Calculated properties

Q: What does r2SCAN on HSE06 geometries give for the Mn–vacancy complex (Mn_Ga–V_Ga) in wurtzite gallium(III) nitride (charge -3, spin 2, about Cs symmetry, nucleus: Ga with 4 N at 1.92 to 1.96 Å, 3.24 Å from the atom with the most spin, mean of 2 alike) (remark: may be spin-contaminated; the isotropic part lacks core polarization; in a test radical the isotropic part was over 25% off the all-electron value)?
A: The isotropic ⁶⁹Ga hyperfine coupling a is 12.6 MHz and the axial ⁶⁹Ga hyperfine coupling b (A∥ = a + 2b) is 0.61 MHz.

Q: What does r2SCAN give for MgZnO2 (Pmc21) with H on 1.56% of the O sites (6.6×10²⁰ cm⁻³) (ordered alloy, periodic array of neutral dopants, site beside 2 Mg and 2 Zn, at the undoped r2SCAN lattice, site symmetry m, no spin-orbit coupling) (remark: not checked against measurements; another form is close in energy, and other methods may prefer it)?
A: The band velocity relative to the undoped band's (corrected for the array's band folding, at the Fermi surface) is 0.86, the spectral weight kept by the unfolded band (at the Fermi surface) is 88 %, the share of the band on H (at the Fermi surface) is 0.6 % and the share of the band on the replaced atom before doping (at the Fermi surface) is 1.0 %.

Task: estimate the rev-vdW-DF2 result for the surface step Al(N(CH3)2)F2* → AlF2* + N(CH3)2* on ZrAl3(110) (D023 structure, Al-terminated) (remark: this method puts whole depositions too far uphill).
Answer: reaction energy (each species adsorbed separately) 0.08 eV

Q: What does PBEsol ΔSCF on r2SCAN+rVV10 geometries give for a surface O atom (bonded to 2 Hf, and to Al of the adsorbate; 0.2 Å below the adsorbate-free surface's top heavy atom) beside intact adsorbed AlCl3 on hydroxylated (001) surface of monoclinic HfO2 with 7.6 bridging OH groups per nm² (adsorbed at an areal density of 0.95/nm²) (remark: its lab check passed, but had no case like this; at best metastable, as a reacted form is lower)?
A: The core-level O 1s binding energy (from the vacuum level of the adsorbate-free surface, calibrated to one measured line) is 535.81 eV and the core-level O 1s binding-energy shift (relative to the substrate's own line) is 0.40 eV.

Q: What does r2SCAN give for N_O near the a-Al2O3/a-InGa3Zn2O8 interface (at a depth of 2.5 Å in amorphous InGa3Zn2O8 from interface 1, with 2 Ga and 2 Zn nearest neighbors) (remark: one site in one model; one charge is only metastable; the glass itself may hold the carrier; includes a wider rearrangement of the stack; not converged with the cell's size; an unsure charge correction; the same calculation in HSE06 missed its lab check)?
A: The transition level above valence band of amorphous InGa3Zn2O8 (+5/+4) is 2.11 eV.

Task: estimate the r2SCAN ΔSCF result for an Au substitutional on Al (Au_Al) in wurtzite aluminum nitride [No. 186] (charge -2, atom: N with 3 Al at 1.82 Å and 1 Au at 2.21 Å, 2.2 Å from the defect) (remark: such values missed their lab check).
Answer: core-level N 1s binding-energy shift (relative to the perfect crystal) -1.57 eV, initial-state part of the N 1s shift (relative to the perfect crystal) -1.22 eV and final-state (screening) part of the N 1s shift (relative to the perfect crystal) -0.35 eV

Q: What does r2SCAN on HSE06 geometries give for the P–vacancy complex (P_Si–V_C) in 3C-silicon carbide (3C polytype, charge 0, spin 1/2, about Cs symmetry, nucleus: Si with 3 C at 1.88 to 1.98 Å, 3.03 Å from the atom with the most spin, mean of 2 alike)?
A: The net spin on the atom (in its Voronoi cell) is 0.065 electrons.

Task: estimate the result of a collision-limit estimate on CCSD(T)//PBE0-D3(BJ) for the gas-phase reaction Os(PF3)5 → Os(PF3)4 + PF3 (remark: not checked against measurements).
Answer: log10 of an upper bound on the high-pressure rate constant in s⁻¹ (300 °C) 1.0

Q: What does ωB97M-V//ωB97X-D3(BJ) give for gaseous Sn(Me-amd)2 (name: bis(N,N'-dimethylacetamidinato)tin) (remark: the ion is at best metastable)?
A: The Sn 5p share of the extra electron's orbital in the rearranged anion is 88 %, the N 2p share of the extra electron's orbital in the rearranged anion is 6 % and the root-mean-square radius of the extra electron's orbital in the rearranged anion is 2.2 Å.

Task: estimate the r2SCAN ΔSCF on r2SCAN+rVV10 geometries result for an F atom (in F3S, which has no bond to the surface; bonded to S; F-S 1.53 Å) of reacted SF6 (split into F3S (with no bond to the surface) and 3 × F (on Ga)) on bare GaAs(110) (coverage 0.74 per nm²) (remark: its lab check passed, but had no case like this; other products may be lower; less sure, as electrons probably drifted into a level that the hole pulls down; a charge-transfer final state, so the main line may lie higher).
Answer: core-level F 1s binding energy (from the vacuum level of the adsorbate-free surface, calibrated to one measured line) 693.41 eV

Task: estimate the r2SCAN+rVV10//rev-vdW-DF2 result for the reaction Co(iPr-amd)2(g) + 2 SiHCl3(g) → CoSi(s) + 2 CH3CH(CH3)NC(CH3)NC(CH3)CH3(g) + SiCl4(g) + H2(g) + 2 HCl(g) (iPr-amd: N,N'-diisopropylacetamidinate) (remark: this method missed its lab check, putting depositions too far uphill).
Answer: electronic reaction energy 1.87 eV, reaction free energy with each gas at 1 bar (200 °C) -0.64 eV, reaction free energy with each gas at 1 bar (300 °C) -1.08 eV and reaction free energy with each gas at 1 bar (400 °C) -1.53 eV

Task: estimate the HSE06 result for a Co substitutional on Ti (Co_Ti) in anatase titania (spin magnetic moments of 3 and 4 μB in charge states 0 and -1, respectively, metastable in charge state 0) (remark: the same atoms are lower as another defect; the host itself traps this carrier about as well).
Answer: transition level above valence band (0/-1) 0.90 eV and transition level below conduction band (0/-1) 2.77 eV

Q: What does ωB97X-D3(BJ) give for the reactant complex of the gas-phase ligand exchange Sb(N(CH3)2)3 + AlH3 → SbH(N(CH3)2)2 + AlH2(N(CH3)2) (spin-zero state)?
A: The entropy at 298 K and 1 bar relative to the separated reactants is -167.5 J/(mol K) and the total Hirshfeld charge on the first reactant's atoms is 0.31 e.

Task: estimate the r2SCAN result for rutile GeO2 (P42/mnm) with Ta/(Ta+Ge) = 4.17% (1.5×10²¹ cm⁻³) (periodic charge-neutral doping, pristine r2SCAN lattice constants, SOC not included) (remark: not checked against measurements; dopant states pin the Fermi level, so the carrier count is an estimate).
Answer: share of the conduction band edge on Ta 1.5 % and spin splitting of the conduction band edge (minority minus majority) 0.020 eV

Q: What does HSE06 on r2SCAN+rVV10 geometries give for (Ca, Si)-codoped w-GaN with Ca on 8.33% and Si on 8.33% of cation sites (film orientation (0001), biaxial strain 0%, one Ga40Ca4Si4N48 SQS, switching path: uniform, via layered hexagonal) (remark: not checked against measurements)?
A: The switching barrier is 553.9 meV per formula unit.

Task: estimate the r2SCAN+rVV10 result for the etch step (*Ge)GeHF2 → *GeF + GeHF(g) (GeHF leaving) on H-covered Ge(111) with one adatom bound to each topmost Ge (cell area 1.25 nm²) (remark: the saddle covers only part of the step).
Answer: change in the cell's outward dipole (at the transition state, from the surface before the step) -0.05 e Å and Hirshfeld charge of the reacting F atom (at the transition state) -0.19 e